When a (110)-oriented Ag2 La3 Zn1 surface (P4/mmm, No. 123) (10.6 Å film) is calculated with HSE06, the density of states within about 0.2 eV of the Fermi level is 0.829 states/eV per atom.